Computed values

crystal & space group & system & theory & result \\
\hline
Pr2(HPO3)3·H2O & P2_1/c & vacancy on the H sublattice, site 4e at 0.14 0.75 0.33 & r2SCAN with HSE06 band edges & E_ZPL (hole capture, initial charge -1) 3.95 eV; structural relaxation energy after a defect of charge -1 captures a hole 1.50 eV; average phonon energy for hole capture in charge state -1 85 meV; lower limit of the Huang-Rhys parameter for hole capture at q = -1 17.5; ΔEb (classical, nonradiative hole capture, q = -1) 1.00 eV; photoluminescence peak energy for radiative recombination of a valence-band hole with the defect in charge state -1 2.45 eV \\
Cu2Al2SeS3 & C2 & Nd replacing Cu & r2SCAN with HSE06 band edges & E_ZPL (hole capture, initial charge +1) 1.57 eV; structural relaxation energy after a defect of charge +1 captures a hole 0.57 eV; average phonon energy for hole capture in charge state +1 32 meV; lower limit of the Huang-Rhys parameter for hole capture at q = +1 17.7; ΔEb (classical, nonradiative hole capture, q = +1) 0.45 eV; photoluminescence peak energy for radiative recombination of a valence-band hole with the defect in charge state +1 1.01 eV \\